ordered GaTe0.5Se0.5 in Pnma, orthorhombic, ultrathin sheet, 1L
functional: TASK
CBM depth below vacuum: 3.11 eV

ordered Hf1.5Zr0.5Rh in P4/mmm, tetragonal
functional: BEEF-vdW
remark: doubtful: it includes the strain energy of another functional's geometry
ΔE_f: -0.59 eV/atom

Ag6Cu in I4/mmm, tetragonal, Cd_{Ag} defect (site 1 of 3), 1-in-30 replacement
functional: r²SCAN+SOC
remark: doubtful: it includes the strain energy of another functional's geometry
ΔE_sub: -0.19 eV

(11-20)-oriented CaMg5As4 surface in P-3m1, trigonal, 4.3 Å thick layer
functional: HISS
remark: doubtful: it includes the strain energy of another functional's geometry
surface energy: 0.77 J m⁻²

(110)-oriented NbRhCuIn surface in F-43m, cubic, 6.7 Å thick layer
functional: PET-OMat-S (machine-learned potential)
surface energy: 1.53 J m⁻²

(100)-oriented LaAg2Sn2 surface in I4/mmm, tetragonal, 9.0 Å thick layer
functional: LDA
work function φ: 4.08 eV

In2O3 in R-3, (11-20) surface, 5.5 Å film
functional: r2SCAN
surface energy: 1.27 J m⁻²

SnTi2 in No. 194, substitutional Er on the Sn site, Er doping level: 16.7%
functional: PBEsol
lattice parameter a: 4.688 Å
c-axis lattice parameter: 5.656 Å
doped-site bond distance d_avg, averaged over the 11 nearest neighbours: 2.950 Å
volume change per atom: 1.383 %

MgLaCd in Cmcm, orthorhombic
functional: PBEsol
V/N: 25.3 Å³/atom

Zr2Si in P-62m, (10-10) surface, 6.3 Å film
functional: r2SCAN
average DOS within approximately ±0.2 eV of the Fermi level: 1.427 states/eV per atom

(0001)-oriented Pt2NiCu9 surface in P-3m1, trigonal, 18.8 Å thick layer
functional: EV93
average DOS within approximately ±0.2 eV of the Fermi level: 0.459 states/eV per atom

CaNiO3 in R-3c, rhombohedral
functional: PBEsol
V/N: 10.0 Å³/atom

KLi6TaO6 in R-3m
functional: PBEsol
calculated width of the largest electronic gap close to E_F: 4.521 eV
calculated ε(lowest unoccupied) − ε(highest occupied): 4.521 eV

Ta2AlC MAX phase in P63/mmc, hexagonal, neutral V_{Al} defect, supercell size: 32 atoms, reference: pure elements
functional: LDA
remark: doubtful: it includes the strain energy of another functional's geometry
ΔE_f: 3.42 eV

HfZr2S3Se3, neutral V_{Zr} defect (site 2 of 2) in a sheet, cell size N_atoms = 27
functional: mTASK
remark: doubtful
CBM depth below vacuum: 4.35 eV

(11-20)-oriented SnGe4Se2Te3 surface in R3m, rhombohedral, 4.1 Å thick layer
functional: r2SCAN
surface energy: 0.19 J m⁻²